Formula; Symmetry; Case; Method; Remark; Result; measured
CaMgSn2O6; R3; -; r2SCAN+D3(BJ); -; m_e* 0.34 m0; -
ScHfV2P2; I4mm; -; GGA-PBEsol; -; E_form -1.16 eV per atom; -
wurtzite LaN; P63mc; -; r2SCANh; -; calculated smallest direct gap 2.435 eV; -
VFe3Se4; P-43m; -; GGA-PBEsol; -; lowest zone-center optical phonon frequency (negative if imaginary) 60.29 cm-1; -
Ti4V2CN5; P3m1; -; HSE06 hybrid DFT; doubtful: it includes the strain energy of another functional's geometry; E_form -1.34 eV per atom; -
PbZn3Se2Te2; Amm2; -; AK13; -; "mean clamped-ion dielectric constant 7.653; direction-averaged n(0) 2.766"; -
PrNiC2; Amm2; -; r2SCAN meta-GGA; -; average volume per atom 13.3 Å³ per atom; -
BeZn3S4; I-42m; -; SG4; -; average volume per atom 17.8 Å³ per atom; -
Ti4N3; I4/mmm; -; DFT-LDA; doubtful: it includes the strain energy of another functional's geometry; E_form -1.93 eV per atom; -
zinc-blende BeS; -; -; GGA-PBEsol; without LO-TO splitting; highest phonon wavenumber at q = 0 (without LO–TO splitting) 576 cm-1; -
BaAlIn2Ge; Imm2; -; GGA-PBEsol; -; "lowest zone-center optical phonon frequency (negative if imaginary) 38.49 cm-1; electron-phonon coupling strength λ 0.532; electron mean free path at 300 K 6.629 nm"; -
ScGe2NbO6; Amm2; -; r2SCAN meta-GGA; -; E_form -2.42 eV per atom; -
ordered MoSn1.5Ge0.5; Fmm2; -; GGA-PBEsol; -; average volume per atom 19.4 Å³ per atom; -
Pt2Si; Fm-3m; -; PET-OMAD-S (machine-learned potential); without LO-TO splitting; highest phonon wavenumber at q = 0 (without LO–TO splitting) 328 cm-1; -
TaW2Ru; F-43m; -; HSE06 hybrid DFT; doubtful: it includes the strain energy of another functional's geometry; E_form -0.08 eV per atom; -
Ta6O; C2/m; -1.2% (001) biaxial strain; HSE06 hybrid DFT; -; average volume per atom 16.0 Å³ per atom; -
TiAuZnSi; Pmmm; -; r2SCAN meta-GGA; -; lowest zone-center optical phonon frequency (negative if imaginary) 81.69 cm-1; -
In2Al3N5; R-3m; +2% uniaxial strain along [11-20], other dimensions held; PET-OMAD-S (machine-learned potential); -; "E_strained − E_unstrained 5.110 meV per atom; stress along the uniaxial loading direction (positive for tension) 8.177 GPa"; -
InAl3B2Sb6; P3m1; -; PET-OMat-S (machine-learned potential); -; B_0 53 GPa; -
MgB2C2; Pnnm; -; SOGGA; -; average volume per atom 9.1 Å³ per atom; -
VIrCo; P63/mmc; -0.75% biaxial strain in the (0001) plane; GGA-PBEsol; -; lowest zone-center optical phonon frequency (negative if imaginary) 126.2 cm-1; -
Ti2CO; P4/mmm; -; GGA-PBEsol; -; "electronic DOS in a window of about ±0.2 eV centered on the Fermi energy 0.435 states/eV per atom; avg. Fermi velocity v_F 5.722 10⁵ m/s"; -
AuIn2; P4/mmm; -; r2SCAN meta-GGA; doubtful; ab-plane electron-phonon resistivity at 300 K 19.49 μΩ·cm; AuIn2 (Fm-3m): resistivity = 6.3 μΩ cm (273 K)
TiNbMoIr; F-43m; -; r2SCAN meta-GGA; -; "density 11.34 g/cc; mean distance to the closest neighbouring atom 2.733 angstrom; unit-cell parameter a 6.311 angstrom; Ir-site bond length averaged over the 8 nearest neighbours 2.733 angstrom"; -
Sc2Mg; Cmcm; -; vdW-DF-cx; -; electronic DOS in a window of about ±0.2 eV centered on the Fermi energy 1.399 states/eV per atom; -
SnInPSe; P3m1; -; TASK; -; m_e* 0.13 m0; -
In4NPAs2; R3m; uniaxial strain ε = +1% along [1-100]; GFN1-xTB (tight binding); -; "E_strained − E_unstrained 0.366 meV per atom; stress along the uniaxial loading direction (positive for tension) 0.498 GPa"; -
Rb2TiCl4Br2; I4/mmm; -; HSE06 hybrid DFT; -; calculated smallest direct gap 3.153 eV; -
CrB4; Immm; uniaxially strained by +1.6% along [100], zero transverse strain; HSE06 hybrid DFT; -; "electronic DOS in a window of about ±0.2 eV centered on the Fermi energy 0.079 states/eV per atom; E_strained − E_unstrained 3.014 meV per atom; stress along the uniaxial loading direction (positive for tension) 8.128 GPa"; -
Ti6Mo2CuNi3; I4mm; -; r2SCAN+rVV10; -; electronic DOS in a window of about ±0.4 eV centered on the Fermi energy 1.029 states/eV per atom; -
TlSb2O4Br; P4/mmm; -; GW (G₀W₀@PBE); -; calculated energy gap 1.67 eV; -
Nb5Ru; P4/mmm; uniaxial strain ε = -0.8% along [100]; PET-OMat-S (machine-learned potential); -; average volume per atom 17.5 Å³ per atom; -